HSE06@PBE predicts that a sheet of MoSSe (+3% biaxial strain in its plane) has a calculated band-gap energy of 1.45 eV.
GGA-PBEsol gives CoMnNiPt (No. 47) (remark: doubtful) a density of states within about 0.2 eV of the Fermi energy of 1.230 states/eV per atom and a spin polarisation of the electronic states near the Fermi level of 21.33 %.
GGA-PBE gives Tb2Ni17Si8P (Fmmm) an E_form of -0.58 eV/atom.
GGA-PBE gives a 2D form of HfS4Zr (remark: without LO-TO splitting) a maximum zone-center phonon frequency (no LO-TO splitting) of 325 1/cm.
DFT-LDA gives KN3 (No. 123) a minimum optical phonon frequency ω_min at the Γ point (imaginary modes negative) of 122.6 1/cm.
r²SCAN predicts that Cr2InO9Sr4 (No. 42) has a net spin moment of 0.31 μB per atom.
HSE gives a 2D form of SeSnTe (remark: doubtful: this k-mesh is coarse for a metal) a vacuum work function of 5.03 eV.
MACE-MPA-0 (machine-learned potential) predicts that GeO4Si (No. 8) (Cm configuration, 50% heteroatomic pairs) has an E_form of -2.37 eV/atom.
GGA-PBE gives GeSiSn (No. 8) a d_min(Sn–first shell) of 2.588 angstrom and a longest Sn–neighbour distance in the first coordination sphere of 2.778 angstrom.
GFN1-xTB (tight binding) gives MoS3SeW (No. 8) (remark: doubtful: it relaxed to a cell whose proportions differ from the given one's by over 8%) a volume per atom of 17.6 Å3/atom.
GGA-PBE predicts that CuGaO6Si2 (No. 15) has an electron band mass of 0.63 mₑ.
GGA-PBE predicts that Pb5S2Se2Te (No. 107) (remark: doubtful: it includes the strain energy of another functional's geometry) has an E_form of -0.52 eV/atom.